First-principles data

orthorhombic ZrAuAl (Imma, no. 74) was studied in LAK (remark: doubtful: the average over energy may be far from the value at the Fermi level itself, and can even change the other way), where its near-Fermi-level density of states (DOS, window half-width ≈ 0.2 eV) equals 1.013 states/eV per atom. trigonal Al4N2AsSb (P3m1, no. 156) was studied in MACE-MPA-0 (machine-learned potential), where its lowest zone-center optical phonon frequency (negative if imaginary) equals 20.99 1/cm.